At the ωB97X-D3(BJ) level, the gas-phase ligand-exchange TS for RuOF4 + BCl3 → RuOClF3 + BCl2F (singlet path) shows a magnitude of the imaginary wavenumber of 156 cm⁻¹ and an overall charge on the first reactant's atoms by Hirshfeld (stockholder) partitioning of 0.11 e.

At the ωB97X-D3(BJ) level, the transition state of the gas-phase ligand exchange Co(EtCp)2 + AlH3 → CoH(EtCp) + AlH2(EtCp) (doublet path, step 2 of 2) shows a magnitude of the imaginary wavenumber of 166 cm⁻¹, a Co–Al distance for the extra bond between the two reactants of 2.37 Å, a bond order (Mayer) of the additional Co···Al bonding interaction between the reactants of 0.44, a Co–H distance for the extra bond between the two reactants of 1.96 Å, a bond order (Mayer) of the additional Co···H bonding interaction between the reactants of 0.23 and an overall charge on the first reactant's atoms by Hirshfeld (stockholder) partitioning of 0.03 e.